Simulation summary

Crystal, Space group, Method, Calculated Eg^dir [eV], Mass per unit volume [g/cm^3], Energy relative to the most stable decomposition products [meV atom⁻¹]
MgTi2(PO4)3, R-3c, hybrid DFT (HSE06), 0.48, 3.08, 8